First-principles data

* Ca3Ir4Si4 [I-43m], r2SCAN structure: HSE06 + Boltzmann transport with a constant mean free path (remark: the same calculation in r2SCAN missed its lab check) ordinary low-field Hall coefficient RH at 295 K (negative for electrons) 0.207 ×10⁻¹⁰ m³/C
* SiO2 on Si3N4, Si atom (bonded to 3 O at 1.70 to 1.74 Å; 1.7 Å from the defect's centre; 1.7 Å into the amorphous SiO2 from the interface) at an O vacancy (charge -1; spin moment 1 μB; 2.7 Å into the amorphous SiO2 from the interface) in a stack: PBEsol ΔSCF on HSE06 geometries (remark: atoms' shifts narrowly missed their lab check; one small model of the interface; the frozen core made Si's shifts 12% too large in test molecules; includes this model's interface dipole) Si 2p initial-state shift with respect to the average binding energy in the interior of the amorphous Si3N4 without the defect -1.14 eV, core-hole relaxation contribution to the Si 2p chemical shift vs. the defect-free a-Si3N4 interior average -0.14 eV
* aluminum substituting for titanium at the 180-degree domain wall on (100) in tetragonal PbTiO3, epitaxially strained to SrTiO3 (a and b fixed), charge state q = -1, defect at fractional coordinates (0.5, 0.5, 0.5) of the non-polar parent cell, one defect per 65 Å² of wall, planar wall motion: r2SCAN+rVV10 (remark: not checked against measurements; uncorrected for its images' field, which can attract the wall) activation energy for the domain wall to step through the defect (easier direction) 0.218 eV, ΔE‡ of the domain-wall step through the defect, harder direction 0.218 eV, overall DW propagation barrier across the defect site (easier direction) 0.438 eV, overall activation energy for the domain wall to cross the defect, harder direction 0.439 eV
* BaPtSb [#187], r²SCAN geometry: r2SCAN meta-GGA (remark: without dispersion, so weakly bound layers or chains may lie too far apart) areal ballistic conductance for transport normal to the (0001) plane 0.157 ×10¹⁵ S/m², areal ballistic conductance for transport normal to the (10-10) plane 0.486 ×10¹⁵ S/m², areal ballistic conductance for transport normal to the (11-20) plane 0.500 ×10¹⁵ S/m², areal ballistic conductance for transport normal to the (10-11) plane 0.405 ×10¹⁵ S/m²
* monolayer MoS2, etch step Cl2(g) → Cl (held as an anion, near the surface but with no covalent bond to it) + Cl (on 1 S) (Cl2 breaking its Cl-Cl bond), A = 1.40 nm² per surface cell: transition-state theory on r2SCAN+rVV10 (remark: not checked against measurements; a lower path may exist) log10 r (r in s⁻¹ per free site) from the gas phase at 1 Torr, 25 °C -16.5, log10 r (r in s⁻¹ per free site) from the gas phase at 1 Torr, 250 °C -8.3, log10 r (r in s⁻¹ per free site) from the gas phase at 1 Torr, 600 °C -3.8, log10 of the rate constant (s⁻¹) from the adsorbed state at 25 °C -10.5, log10 of the rate constant (s⁻¹) from the adsorbed state at 250 °C -0.7, log10 of the rate constant (s⁻¹) from the adsorbed state at 600 °C 4.4
* the aqueous cleavage of the Si-N bond of Si(OH)2-NH in the ring Si(OH)2NH(SiH2NH)2 (a cluster model of silicon nitride) by HF2⁻, 3 further explicit waters, etchant at 1 mol/L, associative path: PBE0-D3(BJ)/SMD//B3LYP-D4 (remark: this method missed its lab check; ωB97M-V's Si-N barriers are far below those from measured etch rates) Gibbs free energy barrier at 25 °C (largest rise from the reactants or any preceding minimum) 64.5 kJ mol⁻¹, log10(k_Eyring/s⁻¹) per bond at 25 °C with 1 mol/L etchant 1.5
* non-crystalline In–Ga–Zn oxide with [In]:[Ga]:[Zn] = 5:1:3, O atom (bonded to 2 In and 1 Ga; 3.35 Å from the defect) at interstitial H (charge -1; as a hydroxyl; nearest metals Zn at 2.4 Å, Ga at 2.5 Å, In at 2.6 Å, In at 2.7 Å and In at 2.8 Å): r2SCAN meta-GGA (remark: such values missed their lab check; a learned potential made the glass; metals trap two of the electrons, and in HSE06 such forms are almost never as stable as charge +1) ¹⁷O C_Q 4.95 MHz, EFG asymmetry parameter η 0.32
* gas-phase dissociative ionization e⁻ + BH(OtBu) → B(OtBu) + H⁺ + 2 e⁻: r2SCAN-D4//ωB97X-D3(BJ) (remark: not checked against measurements) thermochemical threshold Eth(0 K) 16.19 eV
* As DB (AsGaIn back-bonded) near Al2O3/In0.5Ga0.5As(001) with As termination, 1.3 Å into the In0.5Ga0.5As from interface 1, the upper As-terminated (001) face of In0.5Ga0.5As against Al2O3, total charge 0, reaction: As-H + HF → As-F + H2: r2SCAN+rVV10 (remark: one path at one site in one model; an end point may not be fully relaxed; more than one step, with one saddle converged; not checked against measurements) activation energy of the reverse reaction 1.09 eV
* amorphous SiO2 with 4.1 OH per 100 Å² of surface, MoF6 adsorbed on a full inhibitor layer of bis(dimethylamino)dimethylsilane (bound by SiMe2(NMe2)2 + H* → SiC4H12N* + C2H7N; 2.1 per nm²), slab cell with a surface area of 1.45 nm²: rev-vdW-DF2//r2SCAN+rVV10 (remark: not checked against measurements; one patch of a glass that a learned potential made; the slab has a lower form) ΔE_ads for the molecularly adsorbed state (negative = stable) -0.60 eV
* polar Pca2₁ HfO2 with cation-site fractions of 3.12% Gd and 3.12% Nb, stress-free, one Hf30GdNbO64 SQS, homogeneous ferroelectric reversal, oxygen shifting across the cation planes via the Pbcm phase: r2SCAN+rVV10 (remark: not checked against measurements) polarization switching barrier 160.8 meV per formula unit, ΔE between final and initial polarization states, E_final − E_initial, with dopants kept on their original sites 0.5 meV per formula unit, Ps along c (ΔP/2) 67.8 μC cm⁻²
* surface site with coordination number 5 on α-AlF3(01-12), ligand transfer F* + BBr3 → Br* + BFBr2, which hands Br to a top Al atom (originally bonded to 5 F), A = 1.92 nm² per surface cell: RPBE//r2SCAN+rVV10 (remark: not checked against measurements; the ligand ends on another atom) energy change of reaction, separated reactants to products after desorption -0.14 eV, desorption energy of the product molecule -0.18 eV